{"formula": "AsI3 (arsenous iodide)", "sg": "P-31m, trigonal", "case": "2D slab, 3 layers", "xc": "PBE+D3(BJ)", "E_vac − E_CBM [eV]": 4.05}
{"formula": "ZrO2 (zirconium(IV) oxide)", "sg": "Pca21, orthorhombic", "case": "(100) facet, 7.9 Å film", "xc": "r2SCAN+rVV10", "remark": "doubtful: the cells may differ in a second way, such as a distortion that only some of them made, so their differences needn't come from the stated change", "ionization energy [eV]": 7.64}
{"formula": "MoSeS (molybdenum sulfoselenide)", "case": "2D slab", "xc": "DFT-LDA", "E_vac − E_CBM [eV]": 4.07}
{"formula": "Ni2Al5", "sg": "P63/mmc", "xc": "MACE-MPA-0 (machine-learned potential)", "formation energy [eV/atom]": -0.42}
{"formula": "alpha-wolfram", "case": "neutral lattice vacancy (V_W), 32-atom cell, from the pure elements", "observed": "W (Im-3m): vacancy formation energy = 3.51 eV", "xc": "DFT (PBEsol)", "remark": "doubtful", "defect formation enthalpy ΔH_f [eV]": 3.54}
{"formula": "Sc2AlGa3As6", "sg": "P31m, trigonal", "xc": "r2SCANh", "remark": "doubtful: it includes the strain energy of another functional's geometry", "energy relative to the composition-weighted average of AlGaAs2 and ScGaAs2 in their P3m1 forms [meV atom⁻¹]": 12.65}
{"formula": "In4GaAs5(100)", "sg": "Imm2, orthorhombic", "case": "4.3 Å film", "xc": "SevenNet-0 (machine-learned potential)", "surface formation energy [J m⁻²]": 0.35}
{"formula": "TaNb2Cr3N6", "sg": "P31m, trigonal", "xc": "DFT (PBEsol)", "formation energy [eV/atom]": -0.72}
{"formula": "In4AlAs5", "sg": "Cm", "case": "neutral As vacancy (site 1 of 5), 30-atom cell", "xc": "DFT (PBE)", "remark": "doubtful: the moment doesn't fit the electron count, so bands are partly filled on this k-mesh", "total spin magnetic moment of the cell [μ_B]": 0.553, "largest local spin magnetic moment μ_spin [μ_B]": 0.034}
{"formula": "galena (PbS)", "sg": "Fm-3m", "case": "neutral S vacancy, 32-atom cell, Pb-rich", "xc": "DFT-LDA", "remark": "doubtful: it includes the strain energy of another functional's geometry", "defect formation enthalpy ΔH_f [eV]": 1.29}
{"formula": "FeCo3(100)", "sg": "P2/m, monoclinic", "case": "8.4 Å film", "xc": "DFT (PBE)", "D(E) averaged from about 0.2 eV below to about 0.2 eV above E_F [states/eV per atom]": 1.083, "spin polarisation near the Fermi level [%]": -67.18, "largest local spin magnetic moment μ_spin [μ_B]": 2.791}
{"formula": "Lu2AlGaB8", "sg": "Amm2, orthorhombic", "case": "neutral Lu vacancy (V_Lu), 24-atom cell", "xc": "r2SCAN meta-GGA", "mean outward displacement of first-shell atoms from the defect site [Å]": -0.017, "maximum change in position of a host atom [Å]": 0.223}
{"formula": "CoPd(11-20)", "sg": "P-6m2, hexagonal", "case": "5.3 Å film", "xc": "DFT (PBEsol)", "D(E) averaged from about 0.2 eV below to about 0.2 eV above E_F [states/eV per atom]": 1.388, "spin polarisation near the Fermi level [%]": -78.60, "largest local spin magnetic moment μ_spin [μ_B]": 1.998}
{"formula": "CdSb4", "sg": "P21/c", "case": "(001) surface, 18.1 Å film", "xc": "PET-OMat-S (machine-learned potential)", "surface formation energy [J m⁻²]": 0.29}
{"formula": "Ga3As2Bi", "sg": "Cm", "xc": "DFT (PBE)", "formation energy [eV/atom]": -0.19}
{"formula": "YbC6", "sg": "P63/mmc", "case": "neutral C vacancy, 56-atom cell", "xc": "r2SCAN meta-GGA", "D(E) averaged from about 0.4 eV below to about 0.4 eV above E_F [states/eV per atom]": 0.376}
{"formula": "MnAlGe", "case": "(100) film, about 8 Å thick, with Hf for the outermost Mn", "xc": "RPBE", "net spin moment [μB per atom]": 0.44}
{"formula": "WGeSi(110)", "sg": "I4mm, tetragonal", "case": "11.5 Å film", "xc": "DFT (PBE)", "work function Φ [eV]": 4.32}
{"formula": "NiCuAl2", "sg": "P4/mmm, tetragonal", "xc": "DFT (PBEsol)", "remark": "without LO-TO splitting", "highest-frequency Γ mode without LO–TO splitting [1/cm]": 359}
{"formula": "Hf2Ti2VN5", "sg": "Imm2, orthorhombic", "xc": "SevenNet-l3i5 (machine-learned potential)", "atomic volume [A^3/atom]": 10.4}
{"formula": "Bi2O2Se (bismuth oxyselenide)", "sg": "I4/mmm, tetragonal", "xc": "HSEsol", "theoretical smallest direct gap [eV]": 2.181}
{"formula": "NaLi5P2", "sg": "P3m1", "case": "(11-20) surface, 4.3 Å film", "xc": "DFT (PBEsol)", "ionization energy [eV]": 2.84}
{"formula": "HfTiSi4", "sg": "C2/m", "xc": "PET-MAD-S 1.6 (machine-learned potential)", "atomic volume [A^3/atom]": 15.2}
{"formula": "YCo2Au2As2", "sg": "Pm", "xc": "AM05", "net spin moment [μB per atom]": 0.00}